First-principles data

## triclinic C<sub>16</sub>H<sub>22</sub>Cl<sub>2</sub>N<sub>2</sub>O<sub>6</sub>PdS<sub>2</sub> (No. 2)
r²SCAN+rVV10 results
Bader volume averaged over N sites: 12.2 Å^3
Bader volume averaged over H sites: 5.8 Å^3
Bader volume averaged over Pd sites: 18.5 Å^3
Bader volume averaged over C sites: 9.7 Å^3
Bader volume averaged over O sites: 18.1 Å^3
Bader volume averaged over S sites: 15.4 Å^3

## tetragonal Hf<sub>2</sub>NbZn<sub>3</sub> (No. 123)
DFT-r2SCAN results
mean Bader effective charge Q<sub>B</sub> of Hf: 1.14 e
mean Bader effective charge Q<sub>B</sub> of Nb: 0.51 e
mean Bader effective charge Q<sub>B</sub> of Zn: -0.93 e